Simulation summary

reaction Rh(acac)(CO)2* → Rh(CO)2* + acac* on Rh(111) precovered with 5.1 H per nm², 1.57 nm² cell, acac: acetylacetonate by rev-vdW-DF2 (remark: DFT didn't follow the whole path) → stretched Rh-O bond length in the TS geometry (bond breaking) 2.43 Å, TS imaginary mode frequency with a frozen slab (absolute value) 140 cm^-1, net QTAIM charge on the adsorbate in the transition state -0.66 e, ZPE correction to the forward barrier -0.07 eV
Mg in place of Al paired with Hf in place of Al at the 180° domain wall on (10-10) in wurtzite AlN, the zigzag inversion boundary IDB*, charge 0, defect at (0.333, 0.667, 0) and (-0.333, 0.333, -0.5) of the non-polar parent's cell, one defect per 93 Å² of wall by r²SCAN+rVV10 → min. Hf bond length (preferred domain) 2.01 Å, Bader charge of Hf in its preferred domain 2.33 e